First-principles data

r2SCAN gives Ca₂NbO₆Sn in I4/m, #87 (pressure: 2.5 GPa) an electronic DOS in a window of about ±0.2 eV centered on the Fermi energy of 0.687 states/eV per atom.